First-principles data

Crystal & Symmetry & Functional & Calculated minimum direct energy gap [eV] \\
\hline
CrNiRbF6 & Imma & r2SCAN+U & 3.27 \\